Calculated properties

LAK on r2SCAN geometries run on amorphous-phase InGaZnO4, O atom (neighbours Ga at 1.86 Å (which has 4 O), Zn at 2.07 Å (4 O), Ga at 2.18 Å (5 O), In at 2.27 Å (5 O); 2.53 Å from the defect) at an O vacancy (charge +1; the missing O was bonded to 1 In, 1 Ga and 1 Zn; nearest metals Ga at 1.8 Å, In at 2.1 Å, Zn at 2.7 Å, Zn at 3.0 Å and Ga at 3.4 Å) (remark: not checked against measurements; a learned potential made the glass; this form is never the stable one in HSE06) finished: ¹⁷O Fermi contact term = -103 MHz, smallest-magnitude principal component of the oxygen-17 hyperfine interaction = -91.0 MHz, ¹⁷O hyperfine tensor eigenvalue of second-largest magnitude = -91.0 MHz, ¹⁷O HFC tensor principal value of greatest magnitude = -128 MHz